{"compound": "PdPtGeSi", "space_group": "Pmn2_1", "method": "PBE", "remark": "doubtful: it includes the strain energy of another functional's geometry", "enthalpy of formation [eV/atom]": -0.53}
{"compound": "ordered FeS0.5Te0.5", "space_group": "P2_1/m", "system": "2D sheet, 1 layer", "method": "WC", "remark": "doubtful: it includes the strain energy of another functional's geometry", "enthalpy of formation [eV/atom]": -0.17}
{"compound": "As2Se3", "space_group": "R-3m", "experimental value": "As2Se3 (rhomb): formation enthalpy -102.5 kJ/mol (298 K)", "method": "PBE+D3", "enthalpy of formation [eV/atom]": -0.13}
{"compound": "YCl", "space_group": "R-3m", "method": "r²SCAN+D3(BJ)", "enthalpy of formation [eV/atom]": -1.74}
{"compound": "stishovite (SiO2)", "space_group": "P42/mnm", "experimental value": "formation enthalpy -874.4 kJ/mol (stishovite, 298 K)", "method": "PBE+D3", "remark": "doubtful: it includes the strain energy of another functional's geometry", "enthalpy of formation [eV/atom]": -2.64}
{"compound": "Ba2N", "space_group": "R-3m", "method": "r²SCAN", "remark": "doubtful: it includes the strain energy of another functional's geometry", "enthalpy of formation [eV/atom]": -0.62}
{"compound": "In3Ga3Se4Te2", "space_group": "Cm", "system": "sheet, 1 layer", "method": "PET-OMat-S+D3(BJ) (machine-learned potential)", "enthalpy of formation [eV/atom]": -0.37}
{"compound": "ordered Sn0.25Ge0.25Si0.5O2", "space_group": "C2", "method": "r²SCAN", "remark": "doubtful: it includes the strain energy of another functional's geometry", "enthalpy of formation [eV/atom]": -2.29}
{"compound": "ordered Ba0.5Sr0.5TiTe3", "space_group": "P-6m2", "method": "LAK", "remark": "doubtful: it includes the strain energy of another functional's geometry", "enthalpy of formation [eV/atom]": -1.00}
{"compound": "ordered Bi2Te0.5S2.5", "system": "2D sheet", "method": "PBE", "enthalpy of formation [eV/atom]": -0.29}
{"compound": "OsSbSe", "space_group": "P2_1/c", "method": "PBE", "remark": "doubtful: it includes the strain energy of another functional's geometry", "enthalpy of formation [eV/atom]": -0.16}
{"compound": "W2P3N", "space_group": "Cm", "method": "PET-OMat-S (machine-learned potential)", "enthalpy of formation [eV/atom]": -0.17}